formula; space group; case; method; result
SrAu2SnSeS3; P1; -; HSE; calculated band-gap energy 1.5 eV
MgAg2GeSe4; I-4; Na_Ag defect (site 2 of 2), 1 out of 8; SCAN+rVV10; "calculated maximum bandgap in the neighbourhood of the Fermi energy 0.974 eV; calculated energy gap between occupied and unoccupied states 0.974 eV"
Hf2V3Pt; R-3m; Pd_Pt defect, 1 out of 4; HSE; substitution energy E_sub 1.5 eV
Nb3V3CoRh; R3; -; r²SCAN; "aggregate shear-wave velocity V_S 3.369 km/s; elastic Debye temperature θ_D 456.9 K"